* the gas-phase dissociative electron attachment e⁻ + Co(CO)2(NO)(CNMe) → Co(CO)2(NO) + CNMe⁻ (as loosely held pieces), CNMe: methyl isocyanide: ωB97M-V//ωB97X-D3(BJ) (remark: not checked against measurements; spin-contaminated) 0 K thermochemical limit for the reaction 1.63 eV
* gas-phase dissociative ionization e⁻ + PhCHO → Ph + HCO⁺ + 2 e⁻, parent molecule: benzaldehyde: B2GP-PLYP-D3(BJ)//ωB97X-D3(BJ) (remark: this method's mean absolute error is over its lab check's limit) 0 K thermochemical limit for the reaction 12.38 eV
* gas-phase dissociative electron attachment e⁻ + B(CH2Ph)Cl2 → B(CH2Ph)Cl + Cl⁻: r2SCAN-D4//ωB97X-D3(BJ) (remark: not checked against measurements) 0 K thermochemical limit for the reaction 1.51 eV
* gas-phase dipolar dissociation e⁻ + Sb(NH2) → Sb⁺ + NH2⁻ + e⁻: CCSD(T)//ωB97X-D3(BJ) (remark: not checked against measurements; a ground state's spin is unsure; an atom's spin-orbit lowering may be too small) 0 K thermochemical limit for the reaction 10.24 eV
* the gas-phase dissociative ionization e⁻ + GaH2I → GaHI⁺ + H + 2 e⁻: r2SCAN-D4//ωB97X-D3(BJ) (remark: not checked against measurements) 0 K thermochemical limit for the reaction 10.44 eV
* gas-phase dissociative ionization e⁻ + GeCl3(dmp) → GeCl2(dmp) + Cl⁺ + 2 e⁻, dmp: 3-dimethylaminopropyl: r2SCAN-D4//ωB97X-D3(BJ) (remark: not checked against measurements) 0 K thermochemical limit for the reaction 16.65 eV
* the gas-phase dissociative ionization e⁻ + SiClBr → SiCl + Br⁺ + 2 e⁻: B2GP-PLYP-D3(BJ)//ωB97X-D3(BJ) (remark: not checked against measurements) 0 K thermochemical limit for the reaction 15.37 eV
* gas-phase dissociative electron attachment e⁻ + GeMe3(OiPr) → GeMe3 + OiPr⁻: PBE0-D3(BJ)//ωB97X-D3(BJ) (remark: not checked against measurements) 0 K thermochemical limit for the reaction 2.24 eV
* gas-phase dissociative electron attachment e⁻ + Ru(MeCp)2 → Ru(MeCp)⁻ + MeCp: PBE0-D3(BJ)//ωB97X-D3(BJ) (remark: not checked against measurements; a ground state's spin is unsure) 0 K thermochemical limit for the reaction 5.33 eV
* the gas-phase dissociative ionization e⁻ + LuF3 → LuF2⁺ + F + 2 e⁻: CCSD(T)//ωB97X-D3(BJ) (remark: not checked against measurements) 0 K thermochemical limit for the reaction 13.41 eV
* gas-phase dissociative ionization e⁻ + SnCl3(acac) → SnCl2(acac)⁺ + Cl + 2 e⁻, acac: acetylacetonato: ωB97M-V//ωB97X-D3(BJ) (remark: not checked against measurements) 0 K thermochemical limit for the reaction 10.12 eV
* the gas-phase dissociative ionization e⁻ + TiCl(OMe)2 → TiCl(OMe)⁺ + OCH3 + 2 e⁻: B2GP-PLYP-D3(BJ)//ωB97X-D3(BJ) (remark: not checked against measurements) 0 K thermochemical limit for the reaction 11.76 eV
* gas-phase dipolar dissociation e⁻ + TaCl5(C2H4) → TaCl5⁻ + C2H4⁺ + e⁻: B2GP-PLYP-D3(BJ)//ωB97X-D3(BJ) (remark: not checked against measurements) 0 K thermochemical limit for the reaction 8.17 eV
* Sr(OH)(g) + e⁻ → Sr(g) + OH⁻(g): ωB97M-V//ωB97X-D3(BJ) (remark: not checked against measurements) 0 K thermochemical limit for the reaction 2.23 eV
* gas-phase dissociative ionization e⁻ + SiMe2(OiPr) → SiMe(OiPr) + CH3⁺ + 2 e⁻: B2GP-PLYP-D3(BJ)//ωB97X-D3(BJ) (remark: not checked against measurements) 0 K thermochemical limit for the reaction 11.95 eV
* reaction ReH3(g) + e⁻ → ReH2⁻(g) + H(g): CCSD(T)//ωB97X-D3(BJ) (remark: not checked against measurements; a ground state's spin is unsure) 0 K thermochemical limit for the reaction 1.17 eV